Calculated properties

LiAuI<sub>4</sub> (No. 14) (+1.5% biaxial strain in the (001) plane, other dimensions held) was studied in PBE+D3(BJ), where its ΔE vs. the undeformed cell equals 1.756 meV per atom and its avg. in-plane stress (+ = tension) equals 0.607 GPa. Cd<sub>3</sub>HgS<sub>2</sub>Se<sub>2</sub> (No. 25) (+1.5% biaxial strain in the (100) plane, other dimensions held) was studied in Stillinger-Weber (force field), where its ΔE vs. the undeformed cell equals 5.134 meV per atom and its avg. in-plane stress (+ = tension) equals 2.010 GPa.